Calculated properties

Mg4 N6 Nb1 Ta1 [#8] was studied in r²SCAN (remark: doubtful: the cell and its end members may not have kept one structure), where its enthalpy of mixing ΔH_mix from the Cmc21 end members Mg2TaN3 and Mg2NbN3 equals 13.90 meV/atom.